Simulation summary

zinc and tungsten co-doped GaN, hexagonal BN-like polymorph with planarity enforced, 6.25% and 2.08% of cation sites respectively, 0 GPa, Ga44Zn3WN48 quasirandom supercell, single configuration by HSE06 on r2SCAN+rVV10 geometries (remark: not checked against measurements) → highest filled level relative to the wurtzite phase's (aligned at the anions) 0.22 eV, lowest empty level relative to the wurtzite phase's (aligned at the anions) 0.25 eV
hexagonal lanthana in P-3m1, N_O-N_O complex, charge +2, at a 6-fold site of O and a 4-fold site of O, Cs symmetry, atom: the other of the defect's two N, with 1 N and 6 La as neighbours by r2SCAN → on-site force constant (stiffest axis, with all other atoms held) 58.5 eV/Å², on-site force constant (middle axis, with all other atoms held) 4.76 eV/Å², on-site force constant (softest axis, with all other atoms held) 2.62 eV/Å²
Al2O3 on InGaZnO4 (both amorphous), Sn on Ga's site with added H (charge +2; 2.0 Å into the amorphous InGaZnO4 from the interface; nearest its centre are O at 1.5 Å, O at 1.7 Å and H at 1.8 Å) in a stack by PBEsol on HSE06 geometries (remark: atoms' shifts narrowly missed their lab check; one small model of the interface; includes a wider rearrangement of the stack) → initial-state O 1s binding-energy shift caused by the defect (one atom 1.5 Å from the defect's centre) 0.66 eV, initial-state O 1s binding-energy shift caused by the defect (one atom 1.7 Å from the defect's centre) 0.20 eV, initial-state O 1s binding-energy shift caused by the defect (one atom 2.1 Å from the defect's centre) 1.54 eV, initial-state Zn 2p binding-energy shift caused by the defect (one atom 2.2 Å from the defect's centre) 0.67 eV, initial-state O 1s binding-energy shift caused by the defect (one atom 2.4 Å from the defect's centre) 0.75 eV, initial-state Ga 2p binding-energy shift caused by the defect (one atom 2.9 Å from the defect's centre) 0.41 eV
α-In2Se3-type monolayer of AlGaSSe2 with Se-Al-S-Ga-Se stacking from the bottom, a polar form but with AbBaC stacking, lattice not re-relaxed but taken from the polar form, the one with its fourfold metal below by r2SCAN (remark: not checked against measurements; the polar form is unstable) → energy relative to the polar form 1.67 meV per 5-atom cell
bare m-HfO2(001) surface, surface O atom (bonded to Hf, and to Si of the adsorbate; 0.8 Å above the adsorbate-free surface's top heavy atom) beside reacted Si2Cl6 (split into Cl4Si2 (on O) and 2 × Cl (on Hf)), adsorbed at an areal density of 0.95/nm² by HSE06 ΔSCF on r2SCAN+rVV10 geometries (remark: its lab check passed, but had no case like this; the surface is metastable, as it has a lower form; other products may be lower) → core-level O 1s binding energy (from the vacuum level of the adsorbate-free surface, calibrated to one measured line) 536.09 eV, core-level O 1s binding-energy shift (relative to the substrate's own line) 0.05 eV
ScAl in Pm-3m, Nb migration by the vacancy mechanism, on Sc's site, paired with a vacancy of Sc by r2SCAN → Bader charge of Nb (at the transition state) -0.52 e, magnetic moment of Nb (at the transition state) 0.41 μB, relaxation volume (at the transition state) -6.7 Å³, shortest Nb-Al distance (at the transition state) 2.63 Å
amorphous In-Zn oxide (In:Zn = 1:5), Zn atom (bonded to 4 O; 2.64 Å from the defect) at an O vacancy (charge +2; the missing O was bonded to 2 In and 2 Zn; nearest metals In at 2.4 Å, In at 2.5 Å, Zn at 2.6 Å, Zn at 2.6 Å and Zn at 3.4 Å) by LAK on r2SCAN geometries (remark: such values missed their lab check; a learned potential made the glass; the sign means little, as η is near 1) → quadrupole coupling C_Q of ⁶⁷Zn 26.2 MHz
zinc blende indium phosphide in F-43m, point defect In_i, net magnetization 1 μB (q = +2), 0 μB (q = +1) by r2SCAN (remark: such barriers missed their lab check, and real ones can be far lower) → classical capture barrier from the configuration-coordinate curves (electron capture at charge +2) 0.18 eV, Marcus capture barrier (electron capture at charge +2) 0.10 eV, classical capture barrier from the configuration-coordinate curves (hole capture at charge +1) 0.22 eV, Marcus capture barrier (hole capture at charge +1) 0.29 eV
gaseous MoH(CH3)Br4 by ωB97X-D3(BJ) → dipole moment 2.28 D
corundum (aluminum oxide), Ca_Al-Ge_Al complex, charge -1, spin 1/2, about C3 symmetry, nucleus: Al with 6 O at 1.85 to 2.00 Å, 3.54 Å from the atom with the most spin, mean of 3 alike by HSE06 (remark: this charge is never the stable one; the isotropic part lacks core polarization) → principal ²⁷Al hyperfine value (smallest in size) 2.78 MHz, principal ²⁷Al hyperfine value (middle in size) 3.20 MHz, principal ²⁷Al hyperfine value (largest in size) 5.13 MHz
bare RuAl(110), surface Ru atom (bonded to 6 Al and 4 Ru, and to 2 C of the adsorbate; 0.2 Å above the adsorbate-free surface's top heavy atom; one of 3 alike) beside intact adsorbed (benzene)(1,3-cyclohexadiene)ruthenium, coverage 1.00 per nm² by RPBE ΔSCF on r2SCAN+rVV10 geometries (remark: its lab check passed, but had no case like this; partly dissociated, with a bond stretched by over 18%; its calibration, in a metal, may not carry over; at best metastable, as a reacted form is lower) → core-level Ru 3d5/2 binding energy (from the Fermi level, calibrated to one measured line) 279.02 eV
MgZn3Se4 in P-43m, interstitial P, an ordered alloy by r2SCAN with HSE06 band edges (remark: a lower state may be missing; the host's gap may be too narrow) → transition level above valence band (+1/0) 1.46 eV, transition level below conduction band (+1/0) 1.18 eV, transition level above valence band (0/-1) 1.70 eV, transition level below conduction band (0/-1) 0.93 eV
amorphous indium gallium zinc oxide with an atomic ratio of In:Ga:Zn = 1:2:1, Zn atom (bonded to 4 O; 3.94 Å from the defect) at an O vacancy (charge +2; the missing O was bonded to 1 In, 1 Ga and 1 Zn; nearest metals Ga at 1.9 Å, Zn at 2.1 Å, In at 3.0 Å, In at 3.1 Å and In at 3.4 Å) by HSE06 on r2SCAN geometries (remark: such values missed their lab check; a learned potential made the glass; the structure isn't a minimum in HSE06; includes a lasting rearrangement of the glass) → quadrupole coupling C_Q of ⁶⁷Zn 25.7 MHz
reaction Pt(CH3)3(Cp)* → Pt(cyclo[CCHCHCHCH])(CH3)3* + H* on Si-terminated PtSi(011) (axes b < a < c) precovered with 2.5 H per nm², 1.58 nm² of surface per periodic cell by r2SCAN+rVV10//rev-vdW-DF2 (remark: the same calculation in rev-vdW-DF2 missed its lab check on clean surfaces' barriers; any barrier to entering the layer is left out) → energy of the transition state relative to the gas-phase reactant -0.43 eV
bare (101) surface of anatase TiO2, O atom (bonded to C) of intact adsorbed CoCp(CO)2, adsorbed at an areal density of 0.86/nm² by r2SCAN+rVV10 → bond length O-C 1.15 Å, height above the adsorbate-free surface's top heavy atom 2.5 Å
the reaction Cu(P(CH3)3)(acac)* → Cu(P(CH3)3)* + acac* on Al-terminated θ-CuAl2(001) precovered with 2.7 CH3CH(CH2)CH3 per nm², 1.83 nm² cell, acac: acetylacetonate by harmonic transition-state theory on RPBE//rev-vdW-DF2 (remark: the layer rearranges into a higher form than its reference, and a lower one may exist; the search may have missed a lower arrangement of the layer; no saddle, as the path falls straight to the products; may be too fast, as any rise to the separated fragments isn't counted) → log10 of the reaction probability per collision from the gas (300 °C, if the layer doesn't block it) -7.7
amorphous In-Zn oxide (In:Zn = 2:1), Zn atom (bonded to 4 O at 1.97 to 2.01 Å), defect-free, quenched sample 6 by r2SCAN with semicore states (remark: such values missed their lab check; a learned potential made the glass) → quadrupole coupling C_Q of ⁶⁷Zn -16.2 MHz
TiSi in Pnma, Co on Si's site by RPBE on r2SCAN geometries (remark: not checked against measurements) → solution energy (against bulk Co and bulk Si) 1.03 eV
bare m-ZrO2(-111) surface, N atom (bonded to 2 N, and to Zr of the surface) of intact adsorbed benzotriazole, adsorbed at an areal density of 0.75/nm² by r2SCAN ΔSCF on r2SCAN+rVV10 geometries (remark: not checked against measurements; less sure, as electrons probably drifted into a level that the hole pulls down) → core-level N 1s binding-energy shift (relative to N bonded to 2 N in gaseous benzotriazole) 0.70 eV, final-state (screening) part of the N 1s shift (relative to N bonded to 2 N in gaseous benzotriazole) -1.48 eV
V_N + 2H defect close to the Al2O3/GaN(0001) interface, depth 6.2 Å in the GaN, N-polar (000-1) face against Al2O3, interface 2 by r2SCAN (remark: one site in one model; not checked against measurements) → binding energy (positive if bound) relative to 2 free H atoms (charge +2 before and after) 4.02 eV, binding energy (positive if bound) relative to 2 free H atoms (charge +1 before and after) 4.43 eV, binding energy (positive if bound) relative to 2 free H atoms (charge 0 before and after) 4.06 eV, binding energy (positive if bound) relative to 2 free H atoms (charge -1 before and after) 4.12 eV, binding energy (positive if bound) relative to 2 free H atoms (Fermi level at mid-gap of GaN) 4.43 eV, binding energy (positive if bound) relative to 2 free H atoms (Fermi level at the CBM of GaN) 4.41 eV
bixbyite indium(III) oxide in Ia-3, Ga_In-Vac_In complex, at In sites with 6 O neighbors (average 2.19 Å) and 6 O neighbors (average 2.19 Å), spin moment 2 μB in the +1 charge state and 1 μB in the 0 charge state by DD-r2SCAN (remark: the same atoms are lower as another defect) → transition level above valence band (+1/0) 1.41 eV, transition level below conduction band (+1/0) 2.11 eV
α-cristobalite SiO2(101), θ(F) = 4.9 nm⁻², ligand transfer F* + SiHCl(CH3)2 → H* + SiFCl(CH3)2, which hands H to a top Si atom (originally bonded to 3 O and 1 F), simulation cell with a 1.63 nm² cross-section parallel to the surface by ωB97M-V//r2SCAN+rVV10 with a CCSD(T) cluster correction (remark: not checked against measurements) → adsorption energy before reaction (negative if bound) -0.40 eV, reaction energy (from the separated reactants to the separated products) 0.01 eV, reaction energy (from the separated reactants to the adsorbed products, before desorption) -0.42 eV, desorption energy of the gaseous product 0.43 eV
hafnon (hafnium silicate), point defect Sb_Hf, charge -2, spin 1/2, about D2d symmetry, nucleus: Si with 4 O at 1.61 to 1.65 Å, 3.03 Å from the atom with the most spin, mean of 2 alike by PBEsol on HSE06 geometries (remark: this charge is never the stable one) → net spin on the atom (in its Voronoi cell) 0.016 electrons
SnS2/Al2Se3 heterobilayer with polar α-In2Se3-type Al2Se3, 1×1 on 1×1, polar layer lattice-matched by strain and polarized toward SnS2, contact on its tetrahedral side by rev-vdW-DF2 with spin-orbit coupling (remark: not checked against measurements; rough, as the gap is nearly or fully closed) → valence band offset (SnS2's edge minus the polar layer's) -1.560 eV, valence band edge of SnS2 relative to the vacuum below the polar layer -7.867 eV, conduction band offset (SnS2's edge minus the polar layer's) -1.569 eV, conduction band edge of SnS2 relative to the vacuum below the polar layer -6.385 eV
HfSSe (S/Hf/Se, bottom to top) atop monolayer SnS2, AbC BaC stacking, sites labeled bottom to top, uppercase for anions and lowercase for cations, strained to the same lattice parameter by rev-vdW-DF2 with spin-orbit coupling (remark: not checked against measurements) → theoretical band gap 0.33 eV
inward diffusion of O at the Al-terminated NiAl(100) surface, 1.5 O atoms/nm², from its most stable site on the surface to that up to 2.15 Å deep by rev-vdW-DF2 (remark: not checked against measurements; run without spin, though it may be magnetic) → overall barrier (without zero-point energy) 3.14 eV, zero-point correction to the barrier -0.03 eV, rate prefactor (300 °C) 5e+12 s⁻¹
wurtzite gallium nitride, Si_Ga-Vac_Ga complex, net magnetization 1 μB (q = -1), 0 μB (q = -2) by DD-r2SCAN (remark: such barriers missed their lab check, and real ones can be far lower) → classical capture barrier from the configuration-coordinate curves (electron capture at charge -1) 0.25 eV, Marcus capture barrier (electron capture at charge -1) 0.30 eV, Marcus capture barrier (hole capture at charge -2) 0.89 eV
amorphous In-Ga-Zn oxide (In:Ga:Zn = 5:1:6), O atom (neighbours Zn at 1.97 Å (which has 5 O), Zn at 1.99 Å (5 O), Zn at 2.01 Å (5 O), In at 2.17 Å (5 O); 2.9 Å from the defect) at an O vacancy holding one H (charge 0; as H on metal; the missing O was bonded to 1 In, 1 Ga and 2 Zn; nearest metals Ga at 1.6 Å, In at 2.0 Å, Zn at 2.6 Å, Zn at 2.7 Å and Zn at 2.7 Å) by r2SCAN (remark: not checked against measurements; a learned potential made the glass; it may ionize in a larger cell; this form is never the stable one in HSE06) → isotropic ¹⁷O hyperfine coupling -43.7 MHz, principal ¹⁷O hyperfine value (smallest in size) -32.9 MHz, principal ¹⁷O hyperfine value (middle in size) -33.0 MHz, principal ¹⁷O hyperfine value (largest in size) -65.3 MHz
interstitial In near the a-SiO2/a-InGaZnO4 interface in structure model 2, 2.3 Å into the amorphous InGaZnO4 from interface 1, bonded to 4 O at charge +3 by r2SCAN (remark: one site in one model; shallow levels aren't counted; includes a wider rearrangement of the stack; the defect moves or rebonds away from this site) → stable charge across the gap of amorphous InGaZnO4 3 e
zinc-blende CdTe in F-43m, Te on Cd's site, charge 0, atom: Te with 3 Te at 2.94 Å, part of the defect by r2SCAN → Bader charge of Te (ground state) 0.12 e, change in the Bader charge of Te (from the perfect crystal) 0.72 e
reaction acac* → CH3C(CH)O* + CH3CO* on Ir(100), acac: acetylacetonate by rev-vdW-DF2 (remark: this method missed its lab check) → activation barrier from the adsorbed reactant 0.41 eV
amorphous indium gallium zinc oxide with an atomic ratio of In:Ga:Zn = 1:4:1, O atom (bonded to 1 In and 2 Ga; 3.40 Å from the defect) at interstitial H (charge +1; as a hydroxyl; nearest metals Ga at 2.4 Å, In at 2.8 Å, Ga at 2.8 Å, Ga at 3.0 Å and In at 3.1 Å) by r2SCAN (remark: not checked against measurements; a learned potential made the glass; without the cell's charged background, about 0.2 eV higher per unit of positive charge; with the core hole its sign may differ) → initial-state O 1s binding-energy shift (relative to its element's mean in the defect-free film) 0.22 eV, initial-state O 1s binding-energy shift (relative to the same atom without the defect) 0.12 eV